DFT results

DFT-LDA predicts that Fe3Zn (Pm-3m) (in the unit cell of Fe3Ag) has a bulk elastic modulus of 95 GPa.